orthorhombic Hg5Se4Te [#44]; PBEsol; formation energy: -0.18 eV atom⁻¹
alpha-GeSe [Pnma]; PET-OMAD-S (machine-learned potential) (remark: doubtful: it includes the strain energy of another functional's geometry); formation energy: -0.23 eV atom⁻¹ [lab value: formation enthalpy = -50.3 kJ/mol, or -0.261 eV/atom (298.15 K, fluorine combustion calorimetry)]
WSnS4 [P3m1]; LDA (remark: doubtful: it includes the strain energy of another functional's geometry); formation energy: -0.52 eV atom⁻¹
orthorhombic W2CrO9 [#65]; PBE; formation energy: -1.81 eV atom⁻¹
orthorhombic SrBi2 [#63]; r²SCAN; formation energy: -0.70 eV atom⁻¹
Zn3Mg3N4 [P2/m]; PET-OMat-S (machine-learned potential); formation energy: -0.34 eV atom⁻¹
trigonal MoTaSTe3 [#156]; PBE+D3(BJ); formation energy: -0.51 eV atom⁻¹
W2Sn2S5Se3 [Cm]; LDA; formation energy: -0.50 eV atom⁻¹
Nb5V2C3N4 [Imm2]; PBE (remark: doubtful: it includes the strain energy of another functional's geometry); formation energy: -0.91 eV atom⁻¹
cubic Ti2Ga6C [#225]; r2SCAN+SOC (remark: doubtful: it includes the strain energy of another functional's geometry); formation energy: 0.28 eV atom⁻¹
monoclinic CsBiO2 [#15]; revPBE (remark: doubtful: it includes the strain energy of another functional's geometry); formation energy: -1.24 eV atom⁻¹
monoclinic Co4B3 [#15]; PBE (remark: doubtful: it includes the strain energy of another functional's geometry); formation energy: -0.23 eV atom⁻¹
orthorhombic PbGeO2S2 [#65]; PBE+D3 (remark: doubtful: it includes the strain energy of another functional's geometry); formation energy: -0.53 eV atom⁻¹
cubic NaCaHfNbO6 [#216]; LDA; formation energy: -3.26 eV atom⁻¹
trigonal Sn4SSe7 [#156]; PBE+D3(BJ); formation energy: -0.19 eV atom⁻¹
orthorhombic HfV2W3 [#65]; PBEsol; formation energy: 0.04 eV atom⁻¹
hexagonal YZn3PAs2 [#187]; PBE (remark: doubtful: it includes the strain energy of another functional's geometry); formation energy: -0.38 eV atom⁻¹
monoclinic Bi6S2Se3Te4 [#8]; LDA (remark: doubtful: it includes the strain energy of another functional's geometry); formation energy: -0.31 eV atom⁻¹
TiGa3N4 [Pm-3m]; SevenNet-l3i5 (machine-learned potential); formation energy: -0.38 eV atom⁻¹
tetragonal Hf3ZrO8 [#115]; LAK (remark: doubtful: it includes the strain energy of another functional's geometry); formation energy: -3.87 eV atom⁻¹
monoclinic Y2Ga3AlN6 [#8]; PET-OMAD-S (machine-learned potential); formation energy: -0.99 eV atom⁻¹
PbSiAs2 [R3m]; SevenNet-l3i5 (machine-learned potential) (remark: doubtful: it includes the strain energy of another functional's geometry); formation energy: 0.03 eV atom⁻¹
orthorhombic HfV3O8 [#47]; PBEsol; formation energy: -2.67 eV atom⁻¹
tetragonal InGa4Sb5 [#82]; PBEsol; formation energy: -0.11 eV atom⁻¹
Ag5InAsO6 [P312]; LDA; formation energy: -0.85 eV atom⁻¹
tetragonal NaKMnF4 [#107]; r²SCAN (remark: doubtful: it includes the strain energy of another functional's geometry); formation energy: -2.92 eV atom⁻¹
trigonal Nb2GeSn [#156]; LDA (remark: doubtful: it includes the strain energy of another functional's geometry); formation energy: 0.28 eV atom⁻¹
rhombohedral yttrium orthoscandate (YScO3) [#161]; PBEsol; formation energy: -3.63 eV atom⁻¹
cubic Fe4Ni2C [#227]; PBE; formation energy: 0.08 eV atom⁻¹
orthorhombic Cd3Sn5O8 [#42]; rev-vdW-DF2; formation energy: -1.21 eV atom⁻¹
trigonal HfMoN2 [#164]; PBE; formation energy: -0.86 eV atom⁻¹
tetragonal TiVO4 [#109]; PBE (remark: doubtful: it includes the strain energy of another functional's geometry); formation energy: -2.67 eV atom⁻¹